When S_Si in the amorphous layer of the a-Ti0.50(Si,Ge)0.50/Si0.5Ge0.5 contact (wide sample 1, site 1, neighbors: 3 Ge + 1 Si) is calculated with r²SCAN, the dopant-induced volume change ΔV is 1.10 Å^3, the residual ΔE after dopant removal is 0.00067 eV and the magnitude of the residual volume change ΔV_res after dopant removal is 0.19 Å^3.
We ran r²SCAN on substitutional Ga on Ge site 4, coordinated by 3 Ti, 2 Ge and 1 Si, in atomic layer 1 of the Si0.5Ge0.5/amorphous Ti0.50(Si,Ge)0.50 interface (sample 9) and found that its dopant-induced volume change ΔV is -2.62 Å^3, its residual ΔE after dopant removal is 0.0014 eV and its magnitude of the residual volume change ΔV_res after dopant removal is 0.10 Å^3.
We ran r²SCAN on substitutional B on Si site 1 (1 Ni and 3 Si neighbors) in the film of the amorphous Ni0.50Si0.50/Si contact (sample 3) and found that its dopant-induced volume change ΔV is -8.45 Å^3, its residual ΔE after dopant removal is 0.00090 eV and its magnitude of the residual volume change ΔV_res after dopant removal is 0.040 Å^3.
We ran r²SCAN on substitutional As on Si site 8 (6 Ti and 2 Si neighbors) in the film of the amorphous Ti0.62Si0.38/Si contact (sample 1) and found that its dopant-induced volume change ΔV is 1.03 Å^3, its residual ΔE after dopant removal is 0.00010 eV and its magnitude of the residual volume change ΔV_res after dopant removal is 0.0048 Å^3.
When the P-doped a-Ti0.50Ge0.50/Ge contact (sample 1, dopant on Ge site 2 in plane 2, with 4 Ge neighbors) is calculated with r²SCAN, the dopant-induced volume change ΔV is -3.39 Å^3, the residual ΔE after dopant removal is 0.00041 eV and the magnitude of the residual volume change ΔV_res after dopant removal is 0.26 Å^3.
We ran r²SCAN on the Sb-doped a-Ti0.50Si0.50/Si contact (sample 15, dopant on Si site 4 in plane 3, with 4 Si neighbors) and found that its dopant-induced volume change ΔV is 8.61 Å^3, its residual ΔE after dopant removal is 0.00078 eV and its magnitude of the residual volume change ΔV_res after dopant removal is 0.22 Å^3.
When the indium atom replacing silicon at film site 10, with 5 titanium and 3 silicon neighbours, in wide sample 6 of an amorphous Ti0.50Si0.50 contact to silicon is calculated with r²SCAN, the dopant-induced volume change ΔV is 4.77 Å^3, the residual ΔE after dopant removal is 0.0011 eV and the magnitude of the residual volume change ΔV_res after dopant removal is 0.031 Å^3.
When the B-doped a-Ti0.50Si0.50/Si contact (sample 14, dopant on Si site 1 in plane 3, with 4 Si neighbors) is calculated with r²SCAN, the dopant-induced volume change ΔV is -10.0 Å^3, the residual ΔE after dopant removal is 0.00050 eV and the magnitude of the residual volume change ΔV_res after dopant removal is 0.27 Å^3.
We ran r²SCAN on substitutional As on Si site 3 (3 Y and 3 Si neighbors) in the film of the amorphous Y0.33Si0.67/Si contact (sample 4) and found that its dopant-induced volume change ΔV is 7.02 Å^3, its residual ΔE after dopant removal is 0.00074 eV and its magnitude of the residual volume change ΔV_res after dopant removal is 0.32 Å^3.
When the P-doped a-Ti0.50Si0.50/Si contact (sample 14, dopant on Si site 4 in plane 3, with 4 Si neighbors) is calculated with r²SCAN, the dopant-induced volume change ΔV is 1.59 Å^3, the residual ΔE after dopant removal is 0.00031 eV and the magnitude of the residual volume change ΔV_res after dopant removal is 0.0080 Å^3.
When Se for Si in the film (site 2, with 5 Ti and 3 Si as neighbours) at a contact of amorphous Ti0.50Si0.50 on Si, sample 1 is calculated with r²SCAN, the dopant-induced volume change ΔV is 6.66 Å^3, the residual ΔE after dopant removal is 0.00058 eV and the magnitude of the residual volume change ΔV_res after dopant removal is 0.20 Å^3.
When Al substituting for Si in atomic plane 1 of the interface between amorphous Ti0.50(Si,Ge)0.50 and Si0.5Ge0.5 (site 1, coordinated by 2 Ge and 2 Si, sample 13) is calculated with r²SCAN, the dopant-induced volume change ΔV is 3.28 Å^3, the residual ΔE after dopant removal is 0.00062 eV and the magnitude of the residual volume change ΔV_res after dopant removal is 0.010 Å^3.